Simulation summary

HSE06 gives Eu₂O₂Se (P3̄m1, trigonal) a maximum site-projected spin moment of 5.913 μ_B.

PBEsol predicts that PdRu₅Ge₃ (Amm2, orthorhombic) has an electronic density of states near the Fermi level (within about 0.2 eV) of 0.942 states/eV per atom.

SevenNet-0 (machine-learned potential) predicts that Ba₄NiBiO₈ (Cmmm, orthorhombic) has a VRH shear modulus G of 30.66 GPa, a polycrystalline Young's modulus (Hill) of 80.04 GPa, a Poisson's ratio (Hill) of 0.305, a longitudinal acoustic velocity (polycrystalline average) of 4.092 km s⁻¹, a polycrystalline transverse sound velocity of 2.167 km s⁻¹ and a Θ_D (elastic) of 279.5 K.

r2SCAN+D3(BJ) predicts that C18H15IF3NO (P1) has a mass density of 1.798 g/cm³, an avg. NN distance r_NN of 1.166 angstrom, an a of 4.906 angstrom, a unit cell dimension b of 8.418 angstrom, a c lattice constant of 10.36 angstrom and a mean first-shell distance at the I site of 2.100 angstrom.

HSE06 predicts that Mg₃La₃NiPd₂ (P6̄2m, hexagonal) (+1% biaxial strain in the (10-10) plane) has a theoretical VBM–CBM gap of 0.0 eV.

G0W0+BSE gives B8 BaO (-0.8% biaxial strain in the (11-20) plane) a reflectance (589 nm) of 14.25 % and a RI at 589 nm of 2.213. In the lab, unstrained BaO (Fm-3m) shows a refractive index of 1.98 (at 589 nm, made by fusion).

r2SCAN predicts that Pd₅Sn₂ (P4/mmm, tetragonal) has a C33 of 193.2 GPa, a C44 of 76.77 GPa, a Poisson's ratio (Hill) of 0.340, a longitudinal acoustic velocity (polycrystalline average) of 4.566 km s⁻¹, a polycrystalline transverse sound velocity of 2.251 km s⁻¹ and a Θ_D (elastic) of 290.9 K.

r2SCAN gives CaSi2O5 (Cmcm) (remark: doubtful) a directionally averaged hole effective mass (harmonic mean) of 1.591 m_0.